When cubic perovskite cesium cadmium fluoride [Pm-3m] is calculated with PBE+D3 (remark: doubtful), the hole mass (harmonic mean over directions) is 1.010 m_e.